Calculated properties

Q: What does r2SCAN give for cubic ScZrF6 (Fm-3m)?
A: The field gradient Vzz (Sc) is 0.00 ×10²¹ V/m², the field gradient Vzz (Zr) is 0.00 ×10²¹ V/m², the field gradient Vzz (F) is 5.39 ×10²¹ V/m² and the field gradient's asymmetry (F) is 0.00.

Task: estimate the r2SCAN result for tetragonal SrPdIn3 (I4mm).
Answer: field gradient Vzz (Sr) 3.58 ×10²¹ V/m², field gradient's asymmetry (Sr) 0.00, quadrupole coupling size (Sr) 26.4 MHz, highest NQR line (Sr) 4.40 MHz, field gradient Vzz (Pd) -1.72 ×10²¹ V/m² and field gradient's asymmetry (Pd) 0.00